CaPb₂SnTe₄ [P2/m], Sn_Te⁰ center (next to 1 Ca, 3 Pb and 2 Sn), 32-atom cell, from the pure elements; LDA (remark: doubtful: it includes the strain energy of another functional's geometry); energy of formation: 2.1 eV
HfPt₄Se₉Te [P3m1], V_Se⁰ center (site 1 of 9), 45-atom cell, from the pure elements; rVV10; energy of formation: 1.7 eV
Sc₂GaAl₅N₈ [Cm], V_Al⁰ center (site 2 of 4), 64-atom cell, from the pure elements; PBEsol; energy of formation: 9.6 eV
Mg₄Ta₃MnN₈ [R3̄m], V_Mg⁰ center (site 2 of 2), 32-atom cell, from the pure elements; PET-OMat-S (machine-learned potential); energy of formation: 2.3 eV
Pt₅AlSn [P4/mmm], Al_Sn⁰ center, 28-atom cell, from the pure elements; r2SCAN; energy of formation: -1.1 eV
Ge7S3Se2Te2 [Cm], neutral Se-on-Te antisite (site 2 of 2), 42-atom cell, from the pure elements; PBEsol; energy of formation: -0.4 eV
In3AlN2As2 [Pm], neutral As-on-In antisite (site 2 of 6), 32-atom cell, from the pure elements; GAM (remark: doubtful: it includes the strain energy of another functional's geometry); energy of formation: 0.3 eV
IrNi₅ [C2/m], V_Ni⁰ center (site 2 of 3), 36-atom cell, Ir-rich; PBEsol; energy of formation: 1.7 eV
CdSnSe₂ [P1̄], V_Cd⁰ center (site 1 of 2), 24-atom cell, from the pure elements; rev-vdW-DF2 (remark: doubtful: it includes the strain energy of another functional's geometry); energy of formation: 1.2 eV
TiSn3S4Te4 [C2/m], neutral Te vacancy (next to 2 Sn, 1 Te and 1 Ti), 36-atom cell, from the pure elements; r2SCAN; energy of formation: 0.5 eV
Nb8Ge [Fmmm], neutral Nb vacancy (next to 1 Ge and 13 Nb), 36-atom cell, Ge-rich; r2SCAN; energy of formation: 2.8 eV
Ti2Co4Al3 [P-3m1], neutral Ti vacancy, 36-atom cell, from the pure elements; PBEsol; energy of formation: 2.8 eV